Simulation summary

compound & space group & system & theory & remark & E_surf [J/m^2] & experiment \\
\hline
Ba2SnO4 & I4/mmm & (001) surface, 20.2 Å film & r²SCAN+rVV10 & doubtful: it includes the strain energy of another functional's geometry & 0.69 & - \\
phenacite-type germanium(IV) nitride & - & (0001)-oriented surface, 4.6 Å thick film & r²SCAN & - & 2.37 & - \\
wurtzite InAs & P63mc & (10-10) surface, 14.9 Å film & LAK & doubtful: it includes the strain energy of another functional's geometry & 0.51 & InAs (F-43m): surface energy = 0.43 J/m² (single crystal, (110) face, indentation) \\
Ni3Pt & C2/m & (100)-oriented surface, 12.7 Å thick film & PBEsol & doubtful: it includes the strain energy of another functional's geometry & 2.41 & - \\
Os2BeSi & Fm-3m & (110)-oriented surface, 4.1 Å thick film & PBEsol & - & 2.91 & - \\
hcp Ag & P63/mmc & (0001) surface, 7.2 Å film & PBEsol & doubtful: it includes the strain energy of another functional's geometry & 1.02 & Ag (Fm-3m): mean surface energy = 1.14 J/m² (crystal-vapor) \\
sodium yttrium sulfide & R-3m & (11-20)-oriented surface, 7.9 Å thick film & rSCAN & doubtful: it includes the strain energy of another functional's geometry & 0.91 & - \\
GaAl2B3N3P3 & P31m & (10-10)-oriented surface, 14.3 Å thick film & PBE & - & 1.22 & - \\